With GGA-PBE, we obtain for AgNi (P4/mmm, #123) a ⟨v_F⟩ of 2.636 10⁵ m/s, an isotropic shear modulus μ (Hill approximation) of 44.42 GPa, an aggregate Young's modulus Y (VRH) of 119.8 GPa, a second-order elastic constant C11 of 198.7 GPa, a second-order elastic constant C12 of 85.11 GPa and a second-order elastic constant C13 of 116.3 GPa.

With GGA-PBEsol, we obtain for CoPtO₂ (R3̄m, #166) a ⟨v_F⟩ of 5.983 10⁵ m/s.

Calculations on AlCuTa₂ (Pmmm, #47) with GGA-PBE (remark: doubtful) yield a ⟨v_F⟩ of 3.704 10⁵ m/s.

Calculations on GaAlNBi (Pmm2, #25) with GGA-PBE yield a ⟨v_F⟩ of 7.032 10⁵ m/s.

Calculations on AlInC (F4̄3m, #216) with GGA-PBE (remark: doubtful) yield a ⟨v_F⟩ of 10.83 10⁵ m/s.

With r²SCAN, we obtain for VTi (Pmmn, #59) (remark: doubtful) a ⟨v_F⟩ of 2.651 10⁵ m/s.

With LDA (VWN), we obtain for AgCo₂Ta (P4/mmm, #123) a ⟨v_F⟩ of 4.163 10⁵ m/s.

With GGA-PBEsol, we obtain for BaGe (Cmcm, #63) (under uniaxial strain of -2% in the [001] direction) (remark: doubtful) a ⟨v_F⟩ of 3.018 10⁵ m/s.

With AM05, we obtain for Bi₂Ag (R3̄m, #166) (remark: doubtful) a ⟨v_F⟩ of 11.25 10⁵ m/s.

Calculations on NiPtCoMn (Pmmm, #47) with GGA-PBEsol yield a ⟨v_F⟩ of 2.422 10⁵ m/s and a max. atomic spin moment m_s of 2.862 μ_B.

Calculations on CuNi (P6̄m2, #187) with GGA-PBEsol yield a ⟨v_F⟩ of 3.431 10⁵ m/s.

With GGA-PBE, we obtain for VZrN₂ (P6̄m2, #187) (remark: doubtful) a ⟨v_F⟩ of 2.941 10⁵ m/s.

Calculations on ZnCuPt₂ (Fm3̄m, #225) with GGA-PBEsol yield a ⟨v_F⟩ of 9.709 10⁵ m/s.

With TPSS, we obtain for ZrSc₂Ba (P6̄m2, #187) (same cell size and shape as BaY₂Zr) (remark: doubtful) a ⟨v_F⟩ of 2.013 10⁵ m/s.

With GGA-PBE, we obtain for L12 Ni₃Si a ⟨v_F⟩ of 1.641 10⁵ m/s.

With r²SCAN+rVV10, we obtain for AlYAs₂ (P4/mmm, #123) a ⟨v_F⟩ of 6.101 10⁵ m/s.

Calculations on ZrN (P6₃/mmc, #194) (under uniaxial strain of +1% in the [0001] direction) with DFT-LDA (remark: doubtful) yield a ⟨v_F⟩ of 4.725 10⁵ m/s.

Calculations on Pt₃Mn (Pm3̄m, #221) (same cell size and shape as MnCo₃) with r²SCAN+rVV10 (remark: doubtful) yield a ⟨v_F⟩ of 5.526 10⁵ m/s.

Calculations on AuSbTeSe (R3m, #160) with r²SCAN (remark: doubtful) yield a ⟨v_F⟩ of 8.888 10⁵ m/s.

With rev-vdW-DF2, we obtain for B2 AlSc (Pm3̄m, #221) (remark: doubtful) a ⟨v_F⟩ of 4.515 10⁵ m/s.

Calculations on PtTe2 (P-3m1) with PBE+D3(BJ) (remark: doubtful) yield a ⟨v_F⟩ of 5.872 10⁵ m/s.

Calculations on Zn₂Na (P6/mmm, #191) (4 GPa) with PW91 (remark: doubtful) yield a ⟨v_F⟩ of 9.518 10⁵ m/s.

With PBE+D3(BJ), we obtain for Cd3In (Immm) (+1.6% uniaxial strain along [100]) (remark: doubtful) a ⟨v_F⟩ of 11.62 10⁵ m/s and a strain energy per atom of 1.403 meV per atom.

Calculations on L12 ZnPt₃ with BLYP yield a ⟨v_F⟩ of 4.015 10⁵ m/s, an isotropic shear modulus μ (Hill approximation) of 46.78 GPa, an aggregate Young's modulus Y (VRH) of 129.3 GPa, a second-order elastic constant C11 of 218.2 GPa, a second-order elastic constant C12 of 163.8 GPa and a second-order elastic constant C44 of 67.25 GPa.